Computed values

According to r2SCAN+rVV10, rhombohedral UO<sub>2</sub>F<sub>2</sub> (uranyl difluoride) in No. 166 has a theoretical Kane energy of the transition across the least direct gap of 0.00 eV.

According to r2SCAN+rVV10, tetragonal Ga<sub>2</sub>Se<sub>2</sub>Te in No. 109 has a theoretical Kane energy of the transition across the least direct gap of 0.15 eV and a theoretical height of the onset of absorption above the band gap of 0.31 eV.

According to r2SCAN, trigonal Cl<sub>4</sub>IK<sub>3</sub> in No. 164 has a theoretical Kane energy of the transition across the least direct gap of 0.00 eV.

At the r2SCAN level, triclinic F<sub>5</sub>InSn<sub>2</sub> in No. 2 (gap: G0W0, wavelength: 589, thickness: 500) shows a theoretical Kane energy of the transition across the least direct gap of 1.90 eV.

At the r2SCAN level, InSnSBr in Pmn21 shows a theoretical Kane energy of the transition across the least direct gap of 2.60 eV and a theoretical height of the onset of absorption above the band gap of 0.24 eV.

According to r2SCAN+rVV10, trigonal AsBrSn in No. 164 has a theoretical Kane energy of the transition across the least direct gap of 10.09 eV and a theoretical height of the onset of absorption above the band gap of 0.03 eV.

At the r2SCAN+rVV10 level, rhombohedral As<sub>7</sub>Cs<sub>2</sub>Na in No. 160 shows a theoretical Kane energy of the transition across the least direct gap of 0.29 eV and a theoretical height of the onset of absorption above the band gap of 0.23 eV.

At the r2SCAN level, monoclinic As<sub>2</sub>P<sub>3</sub>Sc in No. 11 (gap: G0W0, wavelength: 1064, thickness: 500) shows a theoretical Kane energy of the transition across the least direct gap of 0.22 eV.

According to r2SCAN, SrSnSeS in P4mm (gap: own, wavelength: 589, thickness: 500) has a theoretical Kane energy of the transition across the least direct gap of 2.35 eV.

At the r2SCAN level, rhombohedral BaBrO<sub>3</sub>Sb in No. 148 shows a theoretical Kane energy of the transition across the least direct gap of 1.21 eV.

According to r2SCAN, orthorhombic As<sub>2</sub>MgO<sub>16</sub>Ti<sub>5</sub> in No. 65 has a theoretical Kane energy of the transition across the least direct gap of 0.00 eV.

According to r2SCAN+D4, orthorhombic Cl<sub>9</sub>PSe in No. 46 has a theoretical Kane energy of the transition across the least direct gap of 1.06 eV.